First-principles data

With HSEsol, we obtain for Sn2PtSe6 (C2/m) a theoretical band gap E_g of 1.0 eV.
Calculations on AuAg₄ (#71) with EAM (force field) yield a shear modulus (VRH average) of 32.55 GPa, a polycrystalline Young's modulus (Hill) of 88.81 GPa, a Poisson's ratio from the Hill-averaged bulk and shear moduli of 0.364, a longitudinal acoustic velocity (polycrystalline average) of 3.514 km s⁻¹, a S-wave velocity of the polycrystalline material of 1.624 km s⁻¹ and a Debye temperature from elastic wave velocities of 212.2 K.
Calculations on CrSn2 (P6222) (+1.5% biaxial strain in the (0001) plane, other dimensions held) with DFT (PBEsol) yield a magnetic moment per atom of 0.8 μ_B/atom.
Calculations on CaGaAsO (#186) with DFT-LDA yield a hole eff. mass (directional harmonic avg.) of 0.194 m_e.
Calculations on CuV₂O₆ (#2) with HSE06 hybrid DFT yield a volume of 13 Å^3/atom.
With HSE06 hybrid DFT, we obtain for Ga4AlAs3Sb2 (Imm2) (+0.75% biaxial strain in the (100) plane) a volume of 25 Å^3/atom.
Calculations on CsSr₂BiO₅ (#71) (on the lattice of RbSr2BiO5) with r2SCAN meta-GGA yield a theoretical band gap E_g of 1.7 eV.
Calculations on Sc2Rh4ZnPb (R-3m) with HSE06 hybrid DFT yield an E_f of -1.0 eV atom⁻¹.
Calculations on Co₆CuAg (#25) (at 7.5 GPa) with HSE06 hybrid DFT (remark: doubtful: the cells may be in different spin or electronic states, so their differences needn't come from the stated change) yield a magnetic moment per atom of 1.5 μ_B/atom.
With HSE06+D3(BJ), we obtain for HfGeSeTe₃ (#36) a theoretical band gap E_g of 1.0 eV.
With MN15-L, we obtain for Hf₂B₃C (#44) (-3% uniaxial strain along [010]) a N(E) within ~0.2 eV of E_F of 0.272 states/eV per atom.
With HSE06 hybrid DFT, we obtain for MnPt₄CoNi₃ (#44) (+1% biaxial strain in the (001) plane) a N(E) within ~0.2 eV of E_F of 0.417 states/eV per atom, a spin polarization near E_F of -13.41 % and a largest local spin magnetic moment μ_spin of 4.130 Bohr magnetons.